Calculated properties

Within r²SCAN+rVV10, O-deficient, Y-doped monoclinic ZrO2 (P21/c), 12.5% of cation sites holding Y and 3.12% of O sites empty for charge neutrality (coherent with the (001) plane of the polar phase at +2% biaxial strain, in its own most stable orientation, one SQS supercell (Zr28Y4O62)) (remark: not checked against measurements) is found to have a calculated energy gap (counting any defect levels) of 3.97 eV.

solid Hf(C13H14)(OMe)(Me) (C13H14 has SMILES CC(C)(c1ccc[cH-]1)c1ccc[cH-]1) (hypothetical molecular crystal, P21/c, primitive cell containing 4 f.u., structure prototype: the Zr analog) was studied in rev-vdW-DF2, where its calculated density equals 1.976 g/cm³, its unit-cell length along the unique axis equals 14.209 Å and its lowest optical phonon frequency ω_opt(Γ) equals 19 cm-1.